compound & symmetry & system & theory & result \\
\hline
Zr₂TiAg intermetallic & #131 & - & GGA-PBEsol & C33 217.0 GPa; C44 36.63 GPa; ν_VRH 0.322; speed of sound (longitudinal, polycrystalline) 4.946 km s⁻¹; transverse sound velocity vt of the polycrystalline aggregate 2.534 km s⁻¹; Debye temperature ΘD from the average sound velocity 315.6 K \\
tantalum platinum silicide (TaPtSi) & #186 & - & HSE & density of electronic states g(E) within roughly 0.2 eV on either side of the Fermi level 0.456 states/eV per atom \\
Pt₆CdAg₃ intermetallic & #6 & +0.75% biaxial strain in the (010) plane & WC & density of electronic states g(E) within roughly 0.2 eV on either side of the Fermi level 0.638 states/eV per atom \\
CrNi₄ intermetallic & #87 & - & r2SCAN+rVV10 & formation enthalpy 0.09 eV/atom \\